We ran HSE06 on Pt2Mo-type Ni2Mo (remark: doubtful: it includes the strain energy of another functional's geometry) and found that its formation energy per atom is 0.06 eV per atom. When monoclinic Sn4Sr2TeS5 in C2, #5 is calculated with r2SCAN, the formation energy per atom is -1.03 eV per atom. When tetragonal GaPd8 in I4/mmm, #139 is calculated with PBEsol, the formation energy per atom is -0.23 eV per atom. We ran r2SCAN on hexagonal CuAuLi2Te2 in P-6m2, #187 and found that its formation energy per atom is -0.51 eV per atom. When monoclinic Au4Sr3BaSb4 in C2/m, #12 is calculated with PBEsol, the formation energy per atom is -0.90 eV per atom. When tetragonal PdNb in P4/mmm, #123 is calculated with LDA, the formation energy per atom is -0.34 eV per atom. We ran PBEsol+SOC on hexagonal ZnCuTi in P6_3/mmc, #194 (remark: doubtful: it includes the strain energy of another functional's geometry) and found that its formation energy per atom is -0.15 eV per atom. When cubic AuPdCa2 in Fm-3m, #225 is calculated with OFR2, the formation energy per atom is -0.68 eV per atom. We ran LDA on ScInBiO2 in I4mm (remark: doubtful: it includes the strain energy of another functional's geometry) and found that its formation energy per atom is -1.94 eV per atom. When tetragonal Ru2MoTi3 in P4/mmm, #123 is calculated with RPA@r2SCAN, the formation energy per atom is -0.51 eV per atom. When rhombohedral AgAuPdLa in R3m, #160 is calculated with LDA, the formation energy per atom is -0.54 eV per atom. We ran PET-MAD-S 1.6 (machine-learned potential) on InGaN2 in P2/m and found that its formation energy per atom is 0.00 eV per atom. When Mg4SeTe3 in Pmn21 is calculated with PET-OMat-S (machine-learned potential), the formation energy per atom is -0.97 eV per atom. We ran PET-OMat-S (machine-learned potential) on In2BC2 in I4/mmm and found that its formation energy per atom is 0.78 eV per atom. When tetragonal Ta2SbAsO10 in P-4, #81 is calculated with PBEsol, the formation energy per atom is -2.00 eV per atom. We ran MACE-MPA-0 (machine-learned potential) on tetragonal TiGeTe in P4/nmm, #129 and found that its formation energy per atom is -0.58 eV per atom. When Ba2SrS3 in Immm is calculated with HSE06, the formation energy per atom is -2.31 eV per atom. We ran PBEsol on rhombohedral BaGeF in R-3m, #166 and found that its formation energy per atom is -2.20 eV per atom. When tetragonal SnAlMg2 in I4/mmm, #139 is calculated with PET-MAD-S 1.6 (machine-learned potential), the formation energy per atom is -0.05 eV per atom. When tetragonal Ru2BaSiP in I4mm, #107 is calculated with r2SCAN, the formation energy per atom is -0.88 eV per atom. We ran r2SCAN on tetragonal Na3H2F in I4/mmm, #139 and found that its formation energy per atom is -1.17 eV per atom. We ran SevenNet-0 (machine-learned potential) on cubic Ni2LiSb in Fm-3m, #225 and found that its formation energy per atom is -0.30 eV per atom. We ran PBEsol+D3(BJ) on perovskite MgGeO3 in Pnma, #62 and found that its formation energy per atom is -2.25 eV per atom. In the lab, MgGeO3 (phase not stated) shows a formation enthalpy of -1208.3 kJ/mol (298 K). We ran HSE06 on monoclinic PbRbH2 in C2, #5 and found that its formation energy per atom is -0.04 eV per atom. When rhombohedral YLaSeP in R3m, #160 is calculated with r2SCAN, the formation energy per atom is -2.09 eV per atom. When CsRbCa2Bi2 in P4mm is calculated with PBEsol, the formation energy per atom is -0.74 eV per atom. When tetragonal PtV7 in I4/mmm, #139 is calculated with PBEsol, the formation energy per atom is -0.25 eV per atom. When triclinic SnIn2S5 in P1, #1 is calculated with HSE06 (remark: doubtful: it includes the strain energy of another functional's geometry), the formation energy per atom is -0.48 eV per atom. We ran optB88-vdW on orthorhombic InNi5 in Cmmm, #65 and found that its formation energy per atom is 0.02 eV per atom. We ran AM05 on orthorhombic PdKRbCl4 in Pmmm, #47 and found that its formation energy per atom is -1.50 eV per atom. We ran r2SCAN on trigonal Zr6CN5 in P-3m1, #164 and found that its formation energy per atom is -1.81 eV per atom. When LaAuCu2 in R3m is calculated with HSE06, the formation energy per atom is -0.37 eV per atom.